DFT results

At the HSE06 level, the Bi_Ti defect in rhombohedral BaTiO3 (R3m) (atoms exchanged with reservoirs of the pure elements) (remark: a hybrid suits this metal reservoir poorly; not checked against measurements) shows a defect formation energy with EF halfway between the VBM and CBM of 8.04 eV, a thermodynamically stable charge state at EF = E_VBM + Eg/2 of 1 e, an energy of formation for net charge +1 with the electron chemical potential at the VBM of 5.96 eV and an energy of formation for net charge -1 with the electron chemical potential at the VBM of 10.18 eV. At the r²SCAN with HSE06 band edges level, the Pt_i defect in InN (indium nitride) (atoms exchanged with reservoirs of the pure elements) (remark: an unsure finite-size correction; a lower state may be missing; not checked against measurements) shows a defect formation energy with EF halfway between the VBM and CBM of 3.10 eV and a thermodynamically stable charge state at EF = E_VBM + Eg/2 of 2 e. At the rev-vdW-DF2 with HSE06 band edges level, the Pt_Al defect in luzonite Ga0.75Al0.25As (ordered alloy, chemical potentials referenced to the elemental phases) (remark: a lower state may be missing; not checked against measurements) shows a defect formation energy with EF halfway between the VBM and CBM of 2.21 eV and a thermodynamically stable charge state at EF = E_VBM + Eg/2 of -1 e. According to HSE06, the Ru_Al defect in ordered AlSb0.5As0.5 (P-4m2) (ordered alloy, chemical potentials referenced to the elemental phases) (remark: a hybrid suits this metal reservoir poorly; not checked against measurements) has a defect formation energy with EF halfway between the VBM and CBM of 2.16 eV, a thermodynamically stable charge state at EF = E_VBM + Eg/2 of 0.00 e, an energy of formation for net charge +1 with the electron chemical potential at the VBM of 1.78 eV, an energy of formation for net charge 0 with the electron chemical potential at the VBM of 2.16 eV and an energy of formation for net charge -1 with the electron chemical potential at the VBM of 3.21 eV. At the HSE06 level, the K_Ga defect in ordered Ga0.875Al0.125As (F-43m) (ordered alloy, site 24g, 4 × As at ⟨d⟩ = 2.46 Å, μi = μi(elemental) for every species) (remark: not checked against measurements) shows a defect formation energy with EF halfway between the VBM and CBM of 3.65 eV, a thermodynamically stable charge state at EF = E_VBM + Eg/2 of -1 e, an energy of formation for net charge 0 with the electron chemical potential at the VBM of 3.86 eV, an energy of formation for net charge -1 with the electron chemical potential at the VBM of 4.40 eV and an energy of formation for net charge -2 with the electron chemical potential at the VBM of 5.19 eV. According to rev-vdW-DF2 with HSE06 band edges, the Ce_Hf defect in zircon-type HfSiO4 (atoms exchanged with reservoirs of the pure elements) (remark: not checked against measurements) has a defect formation energy with EF halfway between the VBM and CBM of 1.33 eV and a thermodynamically stable charge state at EF = E_VBM + Eg/2 of 0.00 e. At the rev-vdW-DF2 with HSE06 band edges level, Mg on Sb's site in stibnite Sb2S3 (Pnma) (on the 4c site with 6 S neighbours at a mean 2.84 Å, with the pure elements as reservoirs) (remark: not checked against measurements) shows a defect formation energy with EF halfway between the VBM and CBM of -1.88 eV and a thermodynamically stable charge state at EF = E_VBM + Eg/2 of -1 e. At the r²SCAN with HSE06 band edges level, vanadium (V, which isn't a vacancy) on Ga's site in GaAl7N8 (Cm) (an ordered alloy, with the pure elements as reservoirs) (remark: not checked against measurements) shows a defect formation energy with EF halfway between the VBM and CBM of 0.12 eV and a thermodynamically stable charge state at EF = E_VBM + Eg/2 of 0.00 e. According to r²SCAN with HSE06 band edges, the P_Mg defect in normal spinel MgAl2O4 (atoms exchanged with reservoirs of the pure elements) (remark: an unsure finite-size correction; not checked against measurements) has a defect formation energy with EF halfway between the VBM and CBM of 4.56 eV and a thermodynamically stable charge state at EF = E_VBM + Eg/2 of 3 e. According to r²SCAN with HSE06 band edges, the Fe_i defect in tetragonal MgF2 (atoms exchanged with reservoirs of the pure elements) (remark: a lower state may be missing; an unsure finite-size correction; not checked against measurements) has a defect formation energy with EF halfway between the VBM and CBM of 3.06 eV and a thermodynamically stable charge state at EF = E_VBM + Eg/2 of 2 e. According to rev-vdW-DF2 with HSE06 band edges, the Mn_i defect in ordered In0.125Al0.875N (Cm) (ordered alloy, chemical potentials referenced to the elemental phases) (remark: a lower state may be missing; not checked against measurements) has a defect formation energy with EF halfway between the VBM and CBM of 4.77 eV and a thermodynamically stable charge state at EF = E_VBM + Eg/2 of 2 e. At the HSE06 level, interstitial Ru in Ge4SeS3 (P-1) (an ordered alloy, with the pure elements as reservoirs) (remark: a lower state may be missing; a hybrid suits this metal reservoir poorly; not checked against measurements) shows a defect formation energy with EF halfway between the VBM and CBM of 0.85 eV, a thermodynamically stable charge state at EF = E_VBM + Eg/2 of 1 e, an energy of formation for net charge +2 with the electron chemical potential at the VBM of -0.67 eV, an energy of formation for net charge +1 with the electron chemical potential at the VBM of 0.03 eV, an energy of formation for net charge 0 with the electron chemical potential at the VBM of 0.89 eV and an energy of formation for net charge -1 with the electron chemical potential at the VBM of 1.82 eV. According to HSE06, the Sr_Zr defect in ordered Hf0.5Zr0.5O2 (Cmmm) (atoms exchanged with reservoirs of the pure elements) (remark: a hybrid suits this metal reservoir poorly; not checked against measurements) has a defect formation energy with EF halfway between the VBM and CBM of 4.47 eV, a thermodynamically stable charge state at EF = E_VBM + Eg/2 of -2 e, an energy of formation for net charge +1 with the electron chemical potential at the VBM of 7.75 eV and an energy of formation for net charge -2 with the electron chemical potential at the VBM of 9.83 eV. According to HSE06, the Ta_Zn defect in ordered Mg0.25Zn0.75Se (P-43m) (ordered alloy, chemical potentials referenced to the elemental phases) (remark: a hybrid suits this metal reservoir poorly; not checked against measurements) has a defect formation energy with EF halfway between the VBM and CBM of 2.22 eV, a thermodynamically stable charge state at EF = E_VBM + Eg/2 of 1 e, an energy of formation for net charge +3 with the electron chemical potential at the VBM of -0.72 eV, an energy of formation for net charge +2 with the electron chemical potential at the VBM of -0.20 eV, an energy of formation for net charge +1 with the electron chemical potential at the VBM of 0.90 eV and an energy of formation for net charge 0 with the electron chemical potential at the VBM of 3.51 eV. At the rev-vdW-DF2 with HSE06 band edges level, the Ag_i defect in α-As2Te3 (atoms exchanged with reservoirs of the pure elements) (remark: a lower state may be missing; not checked against measurements) shows a defect formation energy with EF halfway between the VBM and CBM of 0.44 eV and a thermodynamically stable charge state at EF = E_VBM + Eg/2 of 1 e. According to HSE06, the Zr_In defect in ordered In0.5Al0.5P (P-4m2) (atoms exchanged with reservoirs of the pure elements) (remark: a lower state may be missing; a hybrid suits this metal reservoir poorly; not checked against measurements) has a defect formation energy with EF halfway between the VBM and CBM of -0.19 eV, a thermodynamically stable charge state at EF = E_VBM + Eg/2 of 1 e, an energy of formation for net charge +1 with the electron chemical potential at the VBM of -1.32 eV, an energy of formation for net charge 0 with the electron chemical potential at the VBM of 0.15 eV and an energy of formation for net charge -1 with the electron chemical potential at the VBM of 2.41 eV. According to rev-vdW-DF2 with HSE06 band edges, the Pt_i defect in rutile GeO2 (P4_2/mnm) (atoms exchanged with reservoirs of the pure elements) (remark: a lower state may be missing; an unsure finite-size correction; not checked against measurements) has a defect formation energy with EF halfway between the VBM and CBM of 6.76 eV and a thermodynamically stable charge state at EF = E_VBM + Eg/2 of 3 e. At the rev-vdW-DF2 with HSE06 band edges level, the H_i defect in ordered Mg0.75Cd0.25Te (P-43m) (ordered alloy, chemical potentials referenced to the elemental phases) (remark: a lower state may be missing; not checked against measurements) shows a defect formation energy with EF halfway between the VBM and CBM of 1.24 eV and a thermodynamically stable charge state at EF = E_VBM + Eg/2 of -1 e. According to HSE06, the Si_O defect in tetragonal ZrO2 (atoms exchanged with reservoirs of the pure elements) (remark: an unsure finite-size correction; not checked against measurements) has a defect formation energy with EF halfway between the VBM and CBM of 0.12 eV. At the r²SCAN with HSE06 band edges level, Be on Li's site in ferroelectric LiTaO3 (R3c) (with the pure elements as reservoirs) (remark: not checked against measurements) shows a defect formation energy with EF halfway between the VBM and CBM of -0.44 eV and a thermodynamically stable charge state at EF = E_VBM + Eg/2 of 1 e. According to HSE06, the Ag_Pb defect in Pb2ZrTiO6 (lead zirconium titanium oxide) (R3m) (3a site, 9-fold coordinated by O, average neighbour distance 2.77 Å, with elemental reservoirs) (remark: not checked against measurements) has a defect formation energy with EF halfway between the VBM and CBM of 1.70 eV, a thermodynamically stable charge state at EF = E_VBM + Eg/2 of -1 e, an energy of formation for net charge +1 with the electron chemical potential at the VBM of 2.37 eV, an energy of formation for net charge -1 with the electron chemical potential at the VBM of 3.66 eV and an energy of formation for net charge -2 with the electron chemical potential at the VBM of 6.97 eV. According to HSE06, the Al_Cd defect in CdTe (cadmium telluride) (atoms exchanged with reservoirs of the pure elements) (remark: not checked against measurements) has a defect formation energy with EF halfway between the VBM and CBM of -0.09 eV, a thermodynamically stable charge state at EF = E_VBM + Eg/2 of 1 e and an energy of formation for net charge +1 with the electron chemical potential at the VBM of -0.88 eV. At the r²SCAN with HSE06 band edges level, interstitial Au in YAG (Y3Al5O12) (Ia-3d) (with the pure elements as reservoirs) (remark: a lower state may be missing; not checked against measurements) shows a defect formation energy with EF halfway between the VBM and CBM of 6.44 eV and a thermodynamically stable charge state at EF = E_VBM + Eg/2 of 1 e. At the r²SCAN+rVV10 with HSE06 band edges level, the K_Mo defect in 2H-MoSe2 (atoms exchanged with reservoirs of the pure elements) (remark: not checked against measurements) shows a defect formation energy with EF halfway between the VBM and CBM of 6.10 eV and a thermodynamically stable charge state at EF = E_VBM + Eg/2 of -1 e. According to r²SCAN with HSE06 band edges, the Ir_Nb defect in ζ-Nb2O5 (atoms exchanged with reservoirs of the pure elements) (remark: not checked against measurements) has a defect formation energy with EF halfway between the VBM and CBM of 8.19 eV and a thermodynamically stable charge state at EF = E_VBM + Eg/2 of 0.00 e. According to HSE06, interstitial Mg in rock-salt PbSe (Fm-3m) (with the pure elements as reservoirs) (remark: a lower state may be missing; not checked against measurements) has a defect formation energy with EF halfway between the VBM and CBM of -0.54 eV, a thermodynamically stable charge state at EF = E_VBM + Eg/2 of 2 e and an energy of formation for net charge +2 with the electron chemical potential at the VBM of -1.26 eV. At the HSE06 level, the Na_Ge defect in zinc-blende Ge0.5Si0.5 (atoms exchanged with reservoirs of the pure elements) (remark: not checked against measurements) shows a defect formation energy with EF halfway between the VBM and CBM of 4.31 eV, a thermodynamically stable charge state at EF = E_VBM + Eg/2 of 0.00 e, an energy of formation for net charge +1 with the electron chemical potential at the VBM of 4.07 eV, an energy of formation for net charge 0 with the electron chemical potential at the VBM of 4.31 eV and an energy of formation for net charge -2 with the electron chemical potential at the VBM of 5.59 eV. At the HSE06 level, Be on Sb's site in BiSbTe3 (P2/m) (an ordered alloy, with the pure elements as reservoirs) (remark: an unsure finite-size correction; not checked against measurements) shows a defect formation energy with EF halfway between the VBM and CBM of 0.04 eV, a thermodynamically stable charge state at EF = E_VBM + Eg/2 of -1 e and an energy of formation for net charge -1 with the electron chemical potential at the VBM of 0.35 eV. At the r²SCAN with HSE06 band edges level, the K_i defect in Dy2O3 (dysprosium oxide) (Ia-3) (atoms exchanged with reservoirs of the pure elements) (remark: a lower state may be missing; the guest's 4f shell is frozen; not checked against measurements) shows a defect formation energy with EF halfway between the VBM and CBM of 2.12 eV and a thermodynamically stable charge state at EF = E_VBM + Eg/2 of 1 e. At the r²SCAN+rVV10 with HSE06 band edges level, the Sc_Sb defect in rhombohedral Sb2Te3 (atoms exchanged with reservoirs of the pure elements) (remark: an unsure finite-size correction; not checked against measurements) shows a defect formation energy with EF halfway between the VBM and CBM of -3.16 eV and a thermodynamically stable charge state at EF = E_VBM + Eg/2 of 0.00 e. At the r²SCAN with HSE06 band edges level, the Sr_Zn defect in ZnSe (zinc selenide) (atoms exchanged with reservoirs of the pure elements) (remark: not converged with the cell's size; not checked against measurements) shows a defect formation energy with EF halfway between the VBM and CBM of -0.99 eV and a thermodynamically stable charge state at EF = E_VBM + Eg/2 of 0.00 e. At the rev-vdW-DF2 with HSE06 band edges level, the La_Al defect in ordered AlSb0.125As0.875 (F-43m) (ordered alloy, 16e site, 4 As neighbours at a mean 2.48 Å, pure elements as reservoirs) (remark: a lower state may be missing; not converged with the cell's size; not checked against measurements) shows a defect formation energy with EF halfway between the VBM and CBM of 0.15 eV and a thermodynamically stable charge state at EF = E_VBM + Eg/2 of 0.00 e.